Relaxed structures from a DFT study of interstitial O near the interface of HfSiO4 on Si(001)

They can include metastable forms and reference structures, such as a clean host or a free molecule. Learned potentials proposed many of the starting structures, and made any amorphous part.

A periodic cell (H4Hf19O89Si123, charge -1, net moment 1 μB), relaxed in r2SCAN:
235
Lattice="10.8885 0 0 0 10.8885 0 -1.2979 0.0441 32.6726" pbc="T T T"
O 9.269 1.396 0.175
O 1.178 3.931 0.153
O 3.561 6.817 0.199
Si 0.215 5.227 0.443
Si 5.564 10.211 0.397
Si 4.793 5.77 0.452
Si 8.113 2.477 0.614
Si 7.41 8.659 0.64
Si 2.458 7.929 0.7
Si 10.365 0.328 0.782
Si 2.254 2.883 0.82
Si 6.447 1.231 1.743
Si 9.305 4.177 1.76
Si 6.425 6.878 1.807
Si 3.772 9.535 1.844
Si 3.82 4.164 1.954
Si 9.13 9.58 1.951
Si 1.008 1.452 2.147
Si 1.045 6.728 2.089
Si 7.854 5.49 3.101
Si 5.178 2.683 3.155
Si 7.792 0.047 3.304
Si 10.531 2.879 3.348
Si 5.07 8.164 3.27
Si 10.517 8.18 3.251
Si 2.437 10.887 3.258
Si 2.458 5.441 3.406
Si 6.536 4.085 4.517
Si 3.793 1.384 4.592
Si 9.18 1.428 4.631
Si 9.16 6.811 4.589
Si 1.051 9.526 4.596
Si 6.452 9.531 4.632
Si 1.055 4.115 4.731
Si 3.792 6.84 4.709
Si 10.58 0.036 5.934
Si 5.185 5.433 5.949
Si 5.115 0.026 5.982
Si 2.424 2.709 5.997
Si 7.845 2.778 5.982
Si 10.544 5.5 5.994
Si 2.394 8.201 6.007
Si 7.827 8.174 5.972
Si 1.053 1.352 7.347
Si 6.496 1.388 7.32
Si 3.802 4.093 7.312
Si 1.034 6.838 7.343
Si 9.224 9.549 7.291
Si 9.217 4.112 7.357
Si 6.504 6.798 7.355
Si 3.767 9.557 7.36
Si 2.408 0.017 8.73
Si 7.862 0.014 8.654
Si -0.302 2.738 8.697
Si 5.148 2.747 8.681
Si 2.422 5.464 8.653
Si 7.868 5.461 8.732
Si -0.317 8.207 8.681
Si 5.132 8.177 8.702
Si 3.808 1.393 10.043
Si 9.204 1.363 10.034
Si 1.092 4.106 10.031
Si 6.527 9.541 10.042
Si 6.495 4.085 10.074
Si 3.759 6.809 10.05
Si 9.238 6.846 10.056
Si 1.049 9.521 10.069
Si 5.172 0.031 11.39
Si 7.838 2.695 11.424
Si 2.479 2.777 11.396
Si -0.267 5.482 11.378
Si 5.129 5.466 11.414
Si 2.408 8.16 11.437
Si 7.874 8.186 11.43
Si -0.33 10.892 11.387
Si 1.093 1.373 12.639
Si 9.237 4.107 12.668
Si 3.825 9.546 12.722
Si 6.482 1.346 12.85
Si 3.824 4.114 12.832
Si 1.06 6.795 12.827
Si 6.489 6.82 12.77
Si 9.224 9.55 12.805
Si -0.242 2.751 13.94
Si 2.438 0.036 14.004
Si 7.848 5.393 14.054
Si 5.168 8.236 14.143
Si 5.154 2.744 14.243
Si 2.462 5.469 14.207
Si -0.329 8.165 14.166
Si 7.843 10.857 14.216
Si 9.306 1.442 15.305
Si 1.051 4.032 15.42
Si 9.084 6.816 15.439
Si 1.148 9.555 15.39
Si 3.673 1.374 15.496
Si 3.856 6.864 15.546
Si 6.604 4.066 15.589
Si 6.526 9.479 15.686
Si -0.131 0.181 16.601
Si -0.493 5.305 16.596
Si 5.619 5.869 16.721
Si 8.36 2.959 16.824
Si 2.736 8.524 16.811
Si 4.908 10.786 16.814
Si 2.019 2.436 16.877
Si 7.324 7.532 16.913
O 9.362 4.204 17.245
O 0.908 1.262 17.332
O 3.853 9.637 17.482
H 9.985 10.317 17.616
O 0.325 6.189 17.671
O 5.389 0.802 18.093
O 8.215 2.047 18.129
H 5.231 5.503 18.103
O 2.392 2.981 18.343
O 2.064 8.204 18.254
O 7.638 7.521 18.512
Hf 0.592 7.174 19.328
O 3.188 0.645 19.586
Si 4.82 0.997 19.598
O -0.32 0.453 19.804
O 9.92 8.566 19.757
Hf 3.219 9.417 19.896
Hf 8.861 1.728 20.007
Hf 1.549 2.12 20.001
O 9.844 5.893 20.025
O 4.19 7.728 19.982
O 5.126 2.456 20.193
O -0.074 3.284 20.172
O 4.384 5.053 20.23
O 7.529 0.398 20.324
O 1.99 6.265 20.3
O 1.277 9.217 20.306
Hf 8.248 7.284 20.406
O 8.362 3.655 20.474
Si -0.224 9.851 20.491
O 5.237 10.548 20.472
Si 3.57 6.389 20.694
Si 9.751 4.404 20.758
Si 4.299 3.63 20.997
O 2.751 3.196 21.075
O 7.616 8.993 21.282
Si 6.647 10.374 21.478
O 7.067 6.212 21.663
O 1.423 0.944 21.788
O 3.213 9.736 21.976
O -0.615 9.908 22.046
O 9.366 1.659 22.119
O -0.878 4.759 22.328
O 3.69 6.626 22.264
O 9.317 7.369 22.346
O 4.957 3.868 22.487
Si 2.697 0.283 22.611
O 5.76 9.267 22.617
O 6.963 0.586 22.684
O 3.857 1.337 22.862
Si 8.082 1.668 23.18
Hf 7.38 8.017 23.23
Hf -0.16 0.357 23.345
Si 9.696 6.066 23.253
O 7.425 3.13 23.403
Hf 6.583 5.018 23.378
Hf 4.184 8.199 23.363
O 5.761 6.977 23.927
O 1.852 10.815 23.935
O 8.273 5.929 24.067
O 2.167 7.984 24.061
Hf 4.536 2.673 24.197
O 0.06 6.266 24.221
O 8.992 1.002 24.393
O 7.873 9.202 24.619
O -0.212 9.986 24.949
O 5.655 1.336 25.026
Si 1.356 6.881 24.965
O 5.584 4.376 25.145
O 4.039 9.318 25.146
O 2.96 3.135 25.263
O 2.384 5.675 25.324
Hf 1.823 9.545 25.668
Hf 8.914 10.257 25.914
Si 2.45 4.333 26.232
O 0.991 7.801 26.234
O 1.592 0.482 26.456
Si 6.021 1.119 26.576
Si 4.553 9.349 26.697
O 7.577 0.754 26.819
O 0.994 4.144 26.934
O 5.566 8.14 27.059
O 5.188 10.751 27.123
Hf 5.637 4.428 27.224
O -0.899 0.663 27.303
O 5.699 2.509 27.309
O 8.88 8.833 27.279
O 3.119 9.243 27.449
O 3.506 4.498 27.478
Si 0.65 0.586 27.73
O 7.528 4.841 27.688
O 1.034 1.944 28.613
O 5.046 6.121 28.627
Si 5.681 7.626 28.626
O 9.44 3.236 28.71
O 0.993 10.272 28.735
Hf 8.473 1.096 28.817
Hf 0.505 4.007 28.787
Si 8.393 8.768 28.812
Si 8.568 4.64 28.91
O -0.979 5.6 29.034
O 7.257 7.598 29.04
O 3.428 0.821 29.182
O 7.743 10.173 29.21
O 4.745 8.554 29.53
O 5.188 3.8 29.571
O 1.538 5.63 29.607
Hf 3.114 9.708 29.601
Hf 3.573 4.995 29.715
Si 2.229 1.651 29.797
O 7.081 2.016 29.841
O -1.16 8.49 29.774
O -1.01 0.697 30.036
O 2.347 3.282 30.034
O 1.652 8.426 30.145
O 7.672 4.529 30.272
Si 6.505 3.374 30.414
Hf 0.14 7.029 30.355
Hf 0.118 10.162 30.714
O 1.586 0.683 30.934
O 3.81 10.157 31.549
O 3.913 5.382 31.619
O -1.023 6.051 31.72
O 6.128 3.221 31.991
H 6.572 8.292 31.959
O 0.265 8.338 32.086
H 1.676 2.198 32.443
O -0.86 10.569 32.424

A periodic cell (H4Hf19O89Si123), relaxed in HSE06:
235
Lattice="10.8885 0 0 0 10.8885 0 -1.2979 0.0441 32.6726" pbc="T T T"
O 9.251 1.473 0.133
O 1.15 3.93 0.112
O 3.481 6.818 0.065
Si 4.721 5.774 0.444
Si 10.544 0.562 0.48
Si 0.235 5.243 0.481
Si 5.601 10.244 0.483
Si 8.097 2.519 0.623
Si 2.484 7.968 0.74
Si 7.293 8.558 0.711
Si 2.245 2.887 0.772
O 10.064 9.956 0.856
Si 9.288 4.205 1.745
Si 6.484 1.236 1.768
Si 3.803 4.143 1.908
Si 6.317 6.812 1.851
Si 3.804 9.534 1.878
Si 9.053 9.351 2.001
Si 1.021 1.458 2.102
Si 1.067 6.738 2.091
Si 5.157 2.666 3.146
Si 7.819 5.463 3.115
Si 2.408 10.866 3.248
Si 7.853 0.029 3.285
Si 10.53 2.87 3.314
Si 10.491 8.072 3.335
Si 5.061 8.151 3.318
Si 2.476 5.426 3.395
Si 6.514 4.055 4.519
Si 3.768 1.364 4.578
Si 9.199 1.425 4.623
Si 9.12 6.739 4.646
Si 1.025 9.5 4.593
Si 6.481 9.523 4.622
Si 1.048 4.102 4.703
Si 3.775 6.819 4.729
Si 10.579 0.024 5.935
Si 5.116 0.009 5.96
Si 2.414 2.697 5.985
Si 7.839 2.751 5.974
Si 5.181 5.415 5.956
Si 10.538 5.446 6.012
Si 2.376 8.185 6.011
Si 7.82 8.155 5.991
Si 1.047 1.344 7.345
Si 6.48 1.374 7.312
Si 3.786 4.081 7.307
Si 1.01 6.824 7.343
Si 3.759 9.546 7.349
Si 9.216 9.542 7.292
Si 9.201 4.079 7.368
Si 6.489 6.784 7.365
Si 2.409 5.452 8.646
Si 7.848 10.89 8.648
Si -0.314 2.713 8.703
Si 5.139 2.737 8.672
Si 7.86 5.445 8.731
Si -0.329 8.197 8.68
Si 5.116 8.164 8.7
Si 2.406 10.894 8.721
Si 9.184 1.349 10.034
Si 3.796 1.389 10.035
Si 1.076 4.097 10.024
Si 3.738 6.802 10.046
Si 6.511 9.533 10.036
Si 6.479 4.078 10.07
Si 9.223 6.84 10.052
Si 1.037 9.517 10.061
Si 5.159 0.027 11.378
Si 7.822 2.688 11.417
Si 2.469 2.772 11.385
Si -0.278 5.477 11.366
Si 5.113 5.461 11.404
Si 2.393 8.155 11.429
Si 7.859 8.179 11.422
Si -0.344 10.881 11.379
Si 1.078 1.37 12.624
Si 9.221 4.106 12.652
Si 3.808 9.547 12.709
Si 6.462 1.343 12.839
Si 3.807 4.113 12.823
Si 1.044 6.792 12.817
Si 6.469 6.82 12.759
Si 9.207 9.546 12.797
Si -0.253 2.752 13.915
Si 2.423 0.035 13.99
Si 7.833 5.393 14.032
Si 5.15 8.24 14.128
Si 5.136 2.741 14.229
Si 2.45 5.471 14.194
Si -0.342 8.162 14.152
Si 7.823 10.854 14.199
Si 9.29 1.443 15.274
Si 1.036 4.032 15.401
Si 9.068 6.815 15.418
Si 1.134 9.553 15.377
Si 3.652 1.376 15.487
Si 3.843 6.87 15.533
Si 6.588 4.069 15.563
Si 6.501 9.484 15.674
Si -0.148 0.186 16.568
Si -0.513 5.301 16.566
Si 5.612 5.875 16.694
Si 8.345 2.964 16.78
Si 2.726 8.53 16.803
Si 4.883 10.79 16.809
Si 1.993 2.434 16.858
Si 7.311 7.539 16.878
O 9.347 4.2 17.219
O 0.887 1.26 17.311
O 3.83 9.647 17.506
H 9.972 10.335 17.598
O 0.302 6.178 17.659
O 5.346 0.816 18.094
O 8.202 2.052 18.091
H 5.227 5.513 18.079
O 2.348 2.963 18.343
O 2.067 8.207 18.262
O 7.633 7.536 18.486
Hf 0.59 7.162 19.293
O 3.161 0.655 19.618
Si 4.791 1.007 19.596
O -0.31 0.455 19.819
O 9.927 8.564 19.756
Hf 8.844 1.73 19.943
Hf 3.201 9.426 19.876
Hf 1.532 2.117 19.986
O 9.819 5.891 20.006
O -0.106 3.269 20.15
O 4.157 7.742 20.053
O 5.099 2.456 20.215
O 4.356 5.059 20.246
O 7.516 0.397 20.293
O 1.963 6.256 20.299
O 1.28 9.223 20.321
O 8.337 3.645 20.439
Hf 8.251 7.3 20.352
Si -0.218 9.848 20.487
O 5.212 10.549 20.46
Si 9.722 4.396 20.719
Si 3.529 6.383 20.712
Si 4.265 3.632 21.001
O 2.725 3.189 21.081
O 7.606 8.996 21.261
Si 6.632 10.373 21.43
O 7.069 6.241 21.655
O 1.401 0.964 21.874
O 3.186 9.779 22.037
O -0.608 9.913 22.046
O 9.341 1.663 22.091
O 9.965 4.743 22.291
O 3.639 6.604 22.287
O 9.306 7.373 22.337
O 4.923 3.888 22.494
O 6.926 0.581 22.641
O 5.752 9.258 22.599
Si 2.678 0.309 22.7
O 3.833 1.369 22.938
Si 8.032 1.678 23.108
Si 9.674 6.05 23.211
Hf 7.364 8.018 23.187
Hf -0.175 0.399 23.297
Hf 6.578 5.05 23.323
Hf 4.15 8.205 23.319
O 7.363 3.124 23.352
O 5.754 6.978 23.883
O 8.268 5.919 24.049
O 2.099 8.001 24.003
O 1.852 10.9 24.073
Hf 4.586 2.703 24.203
O 0.063 6.196 24.164
O 8.919 1.003 24.332
O 7.863 9.148 24.658
Si 1.359 6.831 24.866
O -0.229 10.033 24.936
O 5.717 1.35 25.015
O 5.653 4.402 25.163
O 2.462 5.685 25.199
O 3.976 9.206 25.173
O 3.037 3.147 25.344
Hf 1.767 9.444 25.693
Hf 8.875 10.338 25.786
Si 2.559 4.428 26.211
O 0.982 7.695 26.179
Si 5.948 1.127 26.575
Si 4.536 9.291 26.699
O 7.481 0.709 26.929
O -1.024 1.23 26.912
O 1.108 4.328 26.945
O 5.105 10.747 27.041
O 5.65 8.18 27.079
O 1.277 10.73 27.11
Hf 5.744 4.451 27.217
O 5.661 2.526 27.294
O 3.629 4.66 27.44
O 8.999 9.203 27.404
O 3.172 9.152 27.536
Si 0.263 0.831 27.746
O 7.659 4.747 27.758
O 1.186 2.057 28.352
Si 5.813 7.698 28.643
Hf 8.475 1.138 28.668
O 5.209 6.189 28.683
Hf 0.634 4.123 28.785
O 9.605 3.228 28.884
Si 8.511 8.927 28.908
O 3.653 0.899 29.012
Si 8.68 4.617 29.003
O 7.399 7.741 29.009
O -0.511 0.3 29.09
O -0.889 5.624 29.095
Si 2.396 1.721 29.492
O 5.289 3.849 29.543
O 7.934 10.314 29.494
O 4.93 8.631 29.596
Hf 3.709 5.077 29.711
O 1.644 5.732 29.657
Hf 3.371 9.846 29.687
O 7.212 2.104 29.76
O -1.044 8.526 29.814
O 2.453 3.322 29.864
O 1.662 8.772 29.961
O 7.762 4.559 30.346
Si 6.58 3.413 30.423
Hf 0.218 7.043 30.434
O 1.711 0.605 30.462
Hf 0.234 10.141 30.682
O 3.928 5.41 31.614
O 3.875 10.289 31.596
O -0.762 0.456 31.829
O -0.905 6.13 31.763
O 6.119 3.199 31.948
H 6.51 8.226 32.038
O 0.359 8.538 32.085
H 1.609 2.204 32.338

A periodic cell (H4Hf19O89Si123, charge -1, net moment 1 μB), relaxed in HSE06:
235
Lattice="10.8885 0 0 0 10.8885 0 -1.2979 0.0441 32.6726" pbc="T T T"
O 9.075 1.277 0.083
O 1.301 3.996 0.066
O 3.646 6.796 0.15
Si 0.287 5.237 0.432
Si 4.881 5.764 0.466
Si 5.634 10.235 0.482
Si 8.07 2.468 0.585
Si 7.457 8.667 0.641
Si 2.579 7.91 0.721
Si 2.386 2.962 0.755
Si 9.345 4.148 1.666
Si 6.475 1.236 1.777
Si 1.005 1.425 1.768
Si 6.49 6.878 1.794
Si 3.849 9.508 1.863
Si 3.903 4.192 1.955
Si 9.155 9.508 1.979
Si 1.114 6.726 2.055
Si 2.388 0.009 3.09
Si 7.911 5.457 3.052
Si 5.193 2.671 3.167
Si 10.602 2.791 3.171
Si 10.563 8.136 3.239
Si 7.86 0.034 3.284
Si 5.14 8.137 3.276
Si 2.512 5.438 3.393
Si 3.746 1.357 4.51
Si 6.579 4.076 4.485
Si 1.081 9.535 4.525
Si 9.252 1.429 4.564
Si 1.073 4.055 4.622
Si 9.192 6.773 4.558
Si 6.499 9.527 4.611
Si 3.833 6.83 4.699
Si 5.105 0.011 5.916
Si 10.616 0.025 5.889
Si 2.433 2.692 5.947
Si 7.898 2.761 5.929
Si 5.226 5.418 5.927
Si 10.579 5.439 5.93
Si 7.865 8.15 5.941
Si 2.424 8.211 5.958
Si 6.504 1.38 7.249
Si 9.252 9.54 7.25
Si 1.071 1.344 7.316
Si 3.819 4.077 7.266
Si 9.242 4.097 7.327
Si 1.052 6.821 7.273
Si 6.532 6.791 7.331
Si 3.781 9.556 7.332
Si 5.171 2.735 8.635
Si 2.442 5.457 8.603
Si -0.292 8.186 8.633
Si 7.871 10.892 8.599
Si -0.286 2.722 8.67
Si 7.893 5.448 8.703
Si 5.149 8.169 8.669
Si 2.425 10.899 8.702
Si 3.822 1.394 10.009
Si 9.203 1.355 9.998
Si 1.106 4.104 9.992
Si 6.505 4.08 10.041
Si 3.766 6.805 10.016
Si 9.254 6.843 10.024
Si 1.057 9.512 10.035
Si 6.54 9.54 10.006
Si -0.252 5.476 11.343
Si 5.182 0.028 11.356
Si 7.844 2.689 11.395
Si 2.492 2.776 11.362
Si 5.137 5.462 11.382
Si 2.417 8.155 11.408
Si 7.884 8.183 11.397
Si -0.328 10.881 11.352
Si 1.095 1.374 12.605
Si 9.243 4.108 12.637
Si 6.491 6.824 12.743
Si 3.829 9.55 12.694
Si 6.48 1.345 12.823
Si 3.828 4.117 12.808
Si 1.065 6.791 12.8
Si 9.223 9.549 12.781
Si -0.238 2.752 13.91
Si 2.441 0.039 13.976
Si 7.853 5.396 14.022
Si -0.328 8.159 14.135
Si 5.167 8.241 14.121
Si 5.152 2.742 14.219
Si 2.468 5.471 14.186
Si 7.834 10.852 14.19
Si 9.298 1.442 15.269
Si 1.05 4.037 15.4
Si 9.081 6.82 15.417
Si 1.15 9.55 15.358
Si 3.663 1.383 15.485
Si 3.854 6.875 15.531
Si 6.607 4.07 15.556
Si 6.512 9.486 15.676
Si -0.14 0.174 16.551
Si -0.5 5.306 16.571
Si 5.625 5.874 16.689
Si 8.358 2.958 16.79
Si 2.726 8.533 16.81
Si 4.885 10.793 16.815
Si 1.994 2.432 16.866
Si 7.323 7.541 16.895
O 9.361 4.198 17.211
O 0.894 1.247 17.286
O 3.831 9.65 17.496
H 9.989 10.321 17.587
O 0.294 6.178 17.681
O 5.338 0.817 18.107
O 8.215 2.063 18.112
H 5.235 5.501 18.071
O 2.047 8.22 18.259
O 2.324 2.957 18.356
O 7.635 7.538 18.503
Hf 0.578 7.179 19.312
O 3.149 0.659 19.625
Si 4.779 1.013 19.609
O -0.338 0.463 19.84
O 9.911 8.574 19.786
Hf 3.193 9.436 19.918
Hf 8.825 1.74 19.986
Hf 1.519 2.128 20.027
O 9.809 5.906 20.037
O 4.151 7.746 20.03
O 5.082 2.461 20.231
O -0.116 3.285 20.191
O 7.487 0.413 20.318
O 4.347 5.064 20.282
O 1.959 6.281 20.318
O 1.262 9.234 20.329
Hf 8.227 7.311 20.395
O 8.326 3.661 20.466
Si -0.237 9.86 20.518
O 5.194 10.555 20.479
Si 3.531 6.403 20.726
Si 9.71 4.412 20.754
Si 4.26 3.636 21.04
O 2.719 3.196 21.106
O 7.59 9.016 21.295
Si 6.609 10.387 21.464
O 7.04 6.26 21.681
O 1.385 0.977 21.878
O 3.168 9.778 22.043
O 9.305 1.668 22.132
O -0.622 9.921 22.076
O 9.945 4.761 22.326
O 3.65 6.653 22.295
O 9.283 7.387 22.366
O 4.915 3.872 22.53
O 5.73 9.275 22.625
Si 2.65 0.31 22.708
O 6.892 0.604 22.666
O 3.825 1.339 22.996
Si 8.003 1.686 23.162
Si 9.651 6.069 23.248
Hf 7.355 8.051 23.24
Hf -0.219 0.386 23.368
O 7.315 3.126 23.402
Hf 6.537 5.069 23.37
Hf 4.142 8.228 23.381
O 5.738 7.008 23.935
O 1.789 10.852 24.039
O 8.239 5.938 24.076
O 2.111 7.98 24.074
O 0.033 6.23 24.203
Hf 4.655 2.644 24.262
O 8.889 1.025 24.388
O 7.837 9.224 24.667
Si 1.327 6.837 24.942
O -0.287 10.06 25.026
O 5.778 1.297 25.116
O 5.629 4.415 25.177
O 3.95 9.294 25.207
O 3.068 3.129 25.328
O 2.381 5.652 25.279
Hf 1.738 9.481 25.714
Hf 8.799 10.377 25.917
Si 2.521 4.352 26.236
O 0.936 7.729 26.227
Si 5.987 1.116 26.704
O 1.466 0.224 26.804
Si 4.461 9.358 26.757
O -1.046 1.199 27.043
O 1.075 4.16 26.96
O 7.491 0.698 27.116
O 5.532 8.198 27.116
Hf 5.692 4.459 27.25
O 5.059 10.781 27.17
O 5.615 2.545 27.312
O 8.857 9.064 27.392
O 3.567 4.599 27.475
O 3.059 9.208 27.541
Si 0.329 0.768 27.715
O 7.602 4.806 27.742
O 1 1.994 28.606
O 5.118 6.156 28.673
Si 5.692 7.676 28.666
Hf 0.575 4.082 28.811
O 9.538 3.259 28.863
Si 8.432 8.857 28.925
O -0.308 10.751 28.896
Hf 8.664 1.131 28.974
Si 8.628 4.643 28.977
O -0.923 5.621 29.052
O 7.262 7.728 29.061
O 3.404 0.845 29.161
O 5.245 3.824 29.534
O 1.623 5.711 29.625
O 4.767 8.556 29.625
O 7.98 10.259 29.568
O 7.155 2.078 29.739
Hf 3.647 5.016 29.735
Si 2.193 1.67 29.756
O -1.161 8.407 29.845
Hf 3.228 9.792 29.75
O 1.5 8.8 29.904
O 2.356 3.296 29.993
O 7.709 4.552 30.322
Si 6.543 3.391 30.399
Hf 0.191 7.038 30.375
O 1.523 0.598 30.785
Hf 0.001 10.112 30.8
O -1.184 1.196 30.941
O 3.984 5.361 31.62
O 3.845 10.251 31.62
O -0.944 6.107 31.718
O 6.091 3.189 31.935
H 6.592 8.317 31.949
O 0.502 8.37 32.025
H 1.861 2.345 32.358
O -1.239 10.155 32.436
Si 9.299 0.837 32.5

A periodic cell (H4Hf19O89Si123, charge -2), relaxed in HSE06:
235
Lattice="10.8885 0 0 0 10.8885 0 -1.2979 0.0441 32.6726" pbc="T T T"
O 9.26 1.382 0.182
O 1.172 3.922 0.175
O 3.557 6.804 0.201
Si 5.565 10.206 0.422
Si 0.214 5.218 0.48
Si 4.785 5.761 0.482
Si 8.111 2.462 0.627
Si 2.466 7.92 0.731
Si 7.398 8.653 0.676
Si 10.351 0.311 0.791
Si 2.245 2.878 0.848
Si 6.449 1.217 1.751
Si 9.3 4.16 1.758
Si 6.419 6.867 1.829
Si 3.782 9.521 1.857
Si 3.814 4.156 1.973
Si 9.129 9.575 1.966
Si 0.995 1.428 2.145
Si 1.054 6.721 2.099
Si 7.86 5.475 3.108
Si 5.177 2.67 3.165
Si 7.789 0.033 3.32
Si 5.076 8.157 3.29
Si 10.515 8.166 3.263
Si 2.441 10.879 3.264
Si 10.534 2.865 3.353
Si 2.462 5.438 3.428
Si 6.536 4.077 4.518
Si 3.787 1.378 4.599
Si 9.178 1.424 4.634
Si 9.156 6.805 4.595
Si 1.05 9.519 4.596
Si 6.446 9.528 4.648
Si 1.047 4.111 4.732
Si 3.79 6.834 4.723
Si 10.581 0.031 5.933
Si 5.111 0.022 5.992
Si 2.42 2.705 5.999
Si 7.845 2.77 5.986
Si 5.189 5.426 5.953
Si 10.544 5.495 5.998
Si 2.394 8.199 6.013
Si 7.826 8.165 5.979
Si 1.048 1.351 7.349
Si 6.489 1.389 7.324
Si 3.798 4.091 7.312
Si 1.027 6.84 7.346
Si 9.222 9.547 7.291
Si 9.212 4.112 7.359
Si 6.501 6.794 7.361
Si 3.757 9.559 7.369
Si 2.421 5.463 8.649
Si 2.402 0.017 8.734
Si 7.862 0.012 8.65
Si -0.306 2.736 8.695
Si 5.145 2.748 8.682
Si 7.866 5.457 8.735
Si -0.319 8.208 8.682
Si 5.128 8.175 8.701
Si 3.8 1.399 10.042
Si 9.197 1.365 10.032
Si 1.087 4.107 10.026
Si 3.75 6.811 10.049
Si 6.523 9.543 10.037
Si 6.488 4.088 10.075
Si 9.233 6.849 10.054
Si 1.039 9.526 10.072
Si 5.169 0.034 11.38
Si 7.833 2.696 11.42
Si 2.476 2.781 11.391
Si -0.269 5.483 11.368
Si 5.123 5.47 11.409
Si 2.403 8.162 11.432
Si 7.87 8.188 11.424
Si -0.337 10.895 11.385
Si 1.086 1.38 12.632
Si 9.232 4.112 12.658
Si 3.821 9.552 12.71
Si 6.474 1.349 12.842
Si 3.818 4.12 12.826
Si 1.054 6.796 12.818
Si 6.483 6.825 12.762
Si 9.215 9.556 12.8
Si -0.248 2.757 13.927
Si 2.437 0.042 13.988
Si 7.844 5.397 14.039
Si -0.335 8.166 14.15
Si 5.165 8.243 14.129
Si 5.15 2.749 14.231
Si 2.459 5.474 14.195
Si 7.832 10.858 14.206
Si 9.295 1.446 15.288
Si 1.047 4.037 15.406
Si 9.079 6.819 15.424
Si 1.148 9.554 15.367
Si 3.671 1.379 15.485
Si 3.856 6.872 15.528
Si 6.604 4.069 15.573
Si 6.517 9.479 15.678
Si -0.135 0.18 16.563
Si -0.499 5.308 16.575
Si 5.621 5.877 16.695
Si 8.358 2.961 16.808
Si 2.736 8.53 16.794
Si 4.9 10.789 16.805
Si 2.01 2.433 16.854
Si 7.326 7.535 16.899
O 9.359 4.206 17.218
O 0.906 1.255 17.287
O 3.842 9.647 17.476
H 9.992 10.322 17.59
O 0.309 6.186 17.663
O 5.38 0.8 18.089
O 8.22 2.066 18.125
H 5.226 5.509 18.075
O 2.068 8.2 18.236
O 2.368 2.965 18.329
O 7.646 7.521 18.498
Hf 0.603 7.172 19.306
O 3.196 0.654 19.594
Si 4.826 1.002 19.596
O -0.323 0.452 19.795
O 9.935 8.562 19.75
Hf 3.226 9.424 19.885
Hf 8.862 1.732 19.998
Hf 1.561 2.131 20.005
O 9.852 5.894 20.025
O 4.187 7.734 19.976
O 5.128 2.462 20.19
O -0.068 3.285 20.178
O 4.395 5.062 20.237
O 7.526 0.407 20.321
O 1.999 6.268 20.284
O 1.286 9.226 20.284
Hf 8.255 7.286 20.393
O 8.376 3.659 20.474
Si -0.214 9.852 20.478
O 5.243 10.554 20.468
Si 3.572 6.397 20.688
Si 9.76 4.408 20.757
Si 4.31 3.637 21
O 2.763 3.209 21.07
O 7.619 8.995 21.27
Si 6.654 10.376 21.471
O 7.085 6.222 21.663
O 1.427 0.953 21.789
O 3.218 9.752 21.972
O -0.596 9.907 22.031
O 9.367 1.653 22.113
O -0.868 4.765 22.323
O 3.686 6.646 22.253
O 9.322 7.372 22.337
O 4.966 3.869 22.489
Si 2.698 0.292 22.612
O 5.769 9.269 22.609
O 6.973 0.581 22.679
O 3.845 1.353 22.877
Si 8.088 1.665 23.176
Si 9.703 6.073 23.242
Hf 7.388 8.018 23.217
Hf -0.159 0.351 23.341
O 7.434 3.125 23.398
Hf 6.595 5.016 23.385
Hf 4.19 8.207 23.363
O 5.768 6.978 23.908
O 1.851 10.816 23.931
O 8.285 5.932 24.06
O 2.179 7.983 24.065
Hf 4.537 2.685 24.212
O 0.069 6.275 24.203
O 8.998 1 24.385
O 7.896 9.186 24.614
O -0.212 9.991 24.942
O 5.65 1.339 25.027
Si 1.357 6.886 24.961
O 5.599 4.377 25.143
O 4.041 9.311 25.151
O 2.963 3.154 25.272
O 2.376 5.68 25.327
Hf 1.827 9.549 25.672
Hf 8.917 10.248 25.919
Si 2.454 4.347 26.245
O 0.984 7.807 26.22
O 1.575 0.477 26.459
Si 6.024 1.116 26.572
Si 4.546 9.348 26.707
O 7.577 0.747 26.811
O 1.007 4.157 26.952
O 5.552 8.136 27.068
O 5.192 10.748 27.114
O -0.899 0.656 27.3
O 5.704 2.508 27.296
Hf 5.642 4.427 27.253
O 8.884 8.832 27.289
O 3.111 9.254 27.447
O 3.519 4.515 27.477
Si 0.647 0.583 27.742
O 7.534 4.84 27.704
O 1.035 1.947 28.609
O 5.044 6.127 28.647
Si 5.673 7.632 28.636
O 9.446 3.235 28.707
O 0.995 10.276 28.743
Hf 8.485 1.096 28.822
Hf 0.509 4.012 28.803
Si 8.399 8.765 28.823
Si 8.575 4.631 28.923
O 7.249 7.611 29.041
O -0.973 5.586 29.055
O 3.425 0.825 29.188
O 7.761 10.173 29.213
O 4.737 8.563 29.529
O 5.204 3.811 29.565
O 1.542 5.628 29.631
Hf 3.113 9.721 29.641
Si 2.222 1.647 29.798
O 7.08 2.019 29.819
Hf 3.574 4.993 29.752
O -1.161 8.476 29.786
O -0.991 0.709 30.02
O 2.346 3.278 30.026
O 1.645 8.441 30.159
O 7.679 4.515 30.279
Si 6.511 3.365 30.42
Hf 0.142 7.028 30.403
Hf 0.109 10.16 30.729
O 1.588 0.679 30.933
O 3.906 5.363 31.646
O 3.814 10.162 31.568
O -1.008 6.04 31.749
O 6.131 3.196 31.986
H 6.564 8.281 31.999
O 0.281 8.343 32.107
O -0.91 10.556 32.394
H 1.67 2.204 32.463
